DFT results

Calculations on K4Ba10CuNb15O50 in P2/m with DFT (r2SCAN) yield a formation energy of -3.0 eV/atom.

Calculations on YMn2B2C in I4/mmm with DFT (r2SCAN) yield a formation energy of -0.4 eV/atom.

Calculations on Ag6 O8 Re2 Se1 Te1 in P21 with DFT (r2SCAN) yield a formation energy of -0.9 eV/atom.

Calculations on AgTaMo2S6 in Cmc21 with r2SCAN+rVV10 yield a formation energy of -0.9 eV/atom.

Calculations on V3Pd2C2 in R-3m with DFT (r2SCAN) yield a formation energy of -0.5 eV/atom.

With DFT (r2SCAN), we obtain for Cs2 Hf1 S4 Se1 Zn2 in C2/c a formation energy of -1.4 eV/atom.

With DFT (r2SCAN), we obtain for Ba1 H1 K1 O1 in P4/nmm a formation energy of -1.5 eV/atom.

Calculations on Li1 O8 Pa3 in P-6 with DFT (r2SCAN) yield a formation energy of -3.6 eV/atom.

With DFT (r2SCAN), we obtain for SrTa26C27 in P-3m1 a formation energy of -0.6 eV/atom.

Calculations on Se4 Si1 Zn2 in I-42m with hybrid DFT (HSE06) yield a formation energy of -0.7 eV/atom.

Calculations on potarite (PdHg) in P4/mmm with DFT (r2SCAN) yield a formation energy of -0.2 eV/atom. As measured, it has a formation enthalpy of -11.3 kcal/mol, or -0.245 eV/atom.

With DFT (r2SCAN), we obtain for Ni4 Pt3 in R-3m a formation energy of 0.0 eV/atom.

Calculations on B9 Ru14 in P63/mmc with DFT (r2SCAN) yield a formation energy of -0.2 eV/atom.

Calculations on ordered SnSe0.5S0.5 in R3m with r2SCAN+rVV10 yield a formation energy of -0.4 eV/atom.

Calculations on Ga1 La6 Te5 in P-3m1 with rev-vdW-DF2 yield a formation energy of -1.4 eV/atom.

Calculations on Cl4 I2 La1 Y1 in Amm2 with hybrid DFT (HSE06) yield a formation energy of -2.2 eV/atom.

With DFT (r2SCAN), we obtain for CuPb2Bi2 in P4bm a formation energy of 0.1 eV/atom.

With DFT (r2SCAN), we obtain for Pd2 Th1 in I4/mmm a formation energy of -0.9 eV/atom.

Calculations on Pd1 Sc2 Te2 in P-3m1 with r2SCAN+rVV10 yield a formation energy of -0.9 eV/atom.

Calculations on Ge1 O47 Ti15 Zr8 in P1 with DFT (r2SCAN) yield a formation energy of -3.4 eV/atom.

Calculations on Be2 Cd1 Se3 in Cmc21 with hybrid DFT (HSE06) yield a formation energy of -0.8 eV/atom.

Calculations on As3 Ga7 O18 in P-1 with DFT (r2SCAN) yield a formation energy of -1.8 eV/atom.

Calculations on spinel GaV2O4 in Fd-3m with DFT (r2SCAN) yield a formation energy of -2.4 eV/atom.

Calculations on B4 V1 Zr1 in Pbam with DFT (r2SCAN) yield a formation energy of -0.8 eV/atom.